Within PBEsol, CaCoAs2 [P4/nmm] (at 6 GPa) is found to have a density of states within about 0.2 eV of the Fermi level of 0.707 states/eV per atom.
TiTa [#129] was studied in SCAN, where its density of states within about 0.2 eV of the Fermi level equals 1.669 states/eV per atom and its mean Fermi velocity equals 3.468 10⁵ m/s.